Calculated properties

AM05 gives BeZn2S2Se (I-4m2) a theoretical band gap of 2.34 eV. DFT (PBEsol) gives Sn4GeTe5 (I4) an elastic modulus C33 of 112.3 GPa, an elastic modulus C44 of 12.00 GPa, a VRH Poisson's ratio of 0.240, a longitudinal sound velocity vl (polycrystalline) of 3.504 km s⁻¹, a transverse elastic wave velocity in the polycrystal of 2.048 km s⁻¹ and a Debye temperature ΘD from the average sound velocity of 217.2 K. As measured, Sn0.8Ge0.2Te (alloy, NaCl type, Fm-3m) has a Debye temperature of 130 K (powder, effective value for Sn atoms, cubic phase, p-type, Mössbauer recoilless fraction). r2SCAN meta-GGA gives Cr5S4 (I4/m, No. 87) (on the lattice of V5S4) (remark: doubtful) a net magnetic moment μ of 1.19 Bohr magnetons per atom. MACE-MPA-0 (machine-learned potential) predicts that CuSrGe2 (R-3m, No. 166) has a Voigt–Reuss–Hill shear modulus of 23.29 GPa, a VRH Young's modulus of 61.25 GPa, an elastic modulus C11 of 99.98 GPa, an elastic modulus C12 of 44.74 GPa, an elastic modulus C13 of 32.62 GPa and an elastic modulus C33 of 82.07 GPa. PET-OMat-S (machine-learned potential) predicts that Al4PAs2Sb (I-42m) has a cell volume per atom of 24.3 Å^3/atom. optB88-vdW gives Li2AgSn (F-43m) a density of states N(E) averaged over approximately EF ± 0.2 eV of 0.274 states/eV per atom, a mean carrier speed at the Fermi energy of 9.937 10⁵ m/s, a directionally averaged bare plasma frequency of 6.348 eV and a product of resistivity and electron mean free path, averaged over directions of 12.45 10⁻¹⁶ Ω m². HSE06 hybrid DFT gives AuLaSbH (P3m1, No. 156) a unit-cell edge length a of 4.553 Å, a c-axis lattice parameter of 4.645 Å, a volumetric mass density of 9.133 g/cm3, an average nearest-neighbor distance of 2.221 Å and an average distance from Sb to its 3 nearest neighbors of 2.734 Å. r2SCAN meta-GGA predicts that InZn2LiO4 (I-42m, No. 121) has a cell volume per atom of 12.3 Å^3/atom. DFT (PBEsol) gives LiGeNO (R3m, No. 160) an elastic modulus C33 of 150.8 GPa, an elastic modulus C44 of 34.66 GPa, a VRH Poisson's ratio of 0.258, a longitudinal sound velocity vl (polycrystalline) of 6.635 km s⁻¹, a transverse elastic wave velocity in the polycrystal of 3.792 km s⁻¹ and a Debye temperature ΘD from the average sound velocity of 568.8 K. PBEsol+D3(BJ) predicts that PbAgBr3 (Pm, No. 6) (-1.2% biaxial strain in the (001) plane) has a theoretical Eg (direct) of 2.224 eV. HSE06 hybrid DFT gives Ni3ZrSi2 (P6/mmm, No. 191) a net magnetic moment μ of 0.30 Bohr magnetons per atom. DFT-LDA predicts that Cd2Mg2SSe3 (P3m1) has a lowest q = 0 optical phonon frequency ν_opt (minus sign if imaginary) of 31.20 1/cm. r2SCAN meta-GGA gives PtRh2Ru3 (P3m1, No. 156) a cell volume per atom of 13.9 Å^3/atom. DD-RSH-CAM predicts that Mg3SrO4 (Cmmm) has a theoretical Eg (direct) of 6.356 eV. DFT-LDA gives Al2In4As3P3 (P3m1, No. 156) a theoretical band gap of 0.40 eV. TASK predicts that SrKSCl (R3m, No. 160) has a CBM effective mass of 0.69 m_e.